Within optB88-vdW//rev-vdW-DF2, PhEt adsorbed on Ru(10-11) (PhEt: ethylbenzene) (remark: the same calculation in rev-vdW-DF2 missed its lab check) is found to have an adsorption energy E_ads (negative = bound) of -2.56 eV and a formation energy w.r.t. CH4(g) + H2(g) of 4.86 eV.

Within PBEsol ΔSCF on r2SCAN+rVV10 geometries, a surface Zn atom (bonded to 3 O, and to O of the adsorbate; 1.2 Å below the adsorbate-free surface's top heavy atom) beside reacted EtOH (split into C2H5O (on Zn) and H (on O)) on hydroxyl-covered wurtzite-type ZnO(0001) bearing 5.6 bridge-bonded OH groups per square nanometer (adsorption density 0.92 nm⁻²) (remark: the slab has an unscreened polarization field; the slab's own field lowers the top's lines by roughly 0.2 eV against the substrate's; its calibration, in a metal, may not carry over; other products may be lower) is found to have an EB(Zn 2p3/2) (adsorbate-free surface E_vac = 0, calibrated to one experimental line) of 1024.14 eV.

An O–O defect pair (O_i–O_i) in bixbyite indium sesquioxide (#206) (energetically preferred configuration in each charge state) was studied in hybrid DFT (HSE06) (remark: the supercell may bias an open shell's anisotropy; not checked against measurements), where its hydrostatic strain-induced shift in formation energy for charge state q = +1 at ΔV/V = -1.5%, with EF at the valence band maximum equals 295 meV, its hydrostatic strain-induced shift in formation energy for charge state q = +1 at ΔV/V = +1.5%, with EF at the valence band maximum equals -286 meV, its formation energy relative to the unstrained crystal at -2% biaxial strain in the (001) plane, most stable orientation, defect charge +1, Fermi energy at the valence band edge equals 410 meV, its formation energy relative to the unstrained crystal at +2% biaxial strain in the (001) plane, most stable orientation, defect charge +1, Fermi energy at the valence band edge equals -406 meV, its strain-induced shift in formation energy for the lowest-energy defect orientation, uniaxial stress along [110], -1% strain, q = +1, EF = E_VBM equals 19 meV and its strain-induced shift in formation energy for the lowest-energy defect orientation, uniaxial stress along [110], +1% strain, q = +1, EF = E_VBM equals -128 meV.

Within r2SCAN+rVV10, the reaction Si-Si + H2O → Si-OH + H-Si of one molecule with one Si-Si bond in a-SiOₓ (x = 1.75, Si40O70 model) (at one 2.29 Å bond picked for a low transition state and as typical, with the attacked Si bonded to 3 O and 1 Si, and the leaving Si to 3 O and 1 Si at angles of 100°, 109° and 120° to the bond, at the transition state) (remark: the glass is a bond-switching model; other bonds change too) is found to have a net charge on the attacked Si by Bader partitioning of 3.13 e, a Bader charge of the leaving silicon of 2.71 e, an atoms-in-molecules (AIM) net charge of the molecule's oxygen of -1.31 e and a QTAIM charge of the transferred H atom of -0.27 e.

Within LAK on r2SCAN geometries, β-phase Ga2O3 (C2/m) doped on Ga sites to Sn/(Sn + Ga) = 1.67 at.% (6.3×10²⁰ Sn atoms/cm³) (periodic neutral impurity centers of C1h symmetry, 6 O in the first coordination shell, pristine r2SCAN lattice vectors, non-SOC calculation) (remark: not checked against measurements) is found to have a Fermi level relative to the conduction band minimum of 0.812 eV.

Within a mean-field microkinetic model on rev-vdW-DF2 (worse than guessing on published processes), CoAl thermal ALD on Al/Co-terminated CoAl(110) using sequential pulses of Co(acac)3, AlI3 and H2 (doses: 10 Pa for 2 s then 100 Pa for 10 s then 100 Pa for 10 s, with 5 s purges, acac: acetylacetonate) (remark: this model missed its lab check; the model has no sink for the precursor's carbon, so any that stays limits growth; no growth of CoAl, with solid Al2O3 favoured; that may be false, as this functional puts deposition too far uphill; not yet steady) is found to have a net per-cycle Al growth at 300 °C of 0.010 atoms/nm² and a net per-cycle Co growth at 300 °C of 0.010 atoms/nm².

Cl replacing N in cubic boron nitride (net charge +2 per defect, number density 1 x 10^20/cm^3, scattering by free charge carriers excluded) was studied in HSE06 (partly with r2SCAN force constants) + T-matrix and Boltzmann transport (remark: the same calculation in r2SCAN missed its lab check on dopants that give free carriers; the defect's scattering is probably a little low; from a small supercell, whose images affect the defect strongly), where its lattice thermal conductivity κL at 300 K for a boundary mean free path of 20 nm equals 56.8 W/mK, its lattice thermal conductivity κL at 300 K for a boundary mean free path of 100 nm equals 139 W/mK and its lattice thermal conductivity κL at 300 K for a boundary mean free path of 1000 nm equals 276 W/mK.

Within r2SCAN + Boltzmann transport, Os (P63/mmc) is found to have an electrical resistivity due to phonon scattering at 373 K, current along a of 10.9 μΩ cm, an electron-phonon resistivity at 373 K along [001] of 7.28 μΩ cm and a direction-averaged phonon-limited resistivity at 373 K of 9.34 μΩ cm.